Computed values

PBEsol predicts that interstitial H at the Σ7 (321)[-111] symmetric tilt grain boundary in CsCl-type NiAl (1.09 solute atoms/nm²) (remark: not checked against measurements) has an E_seg at the most stable site vs. the same site type in bulk NiAl (negative if bound) of -0.51 eV.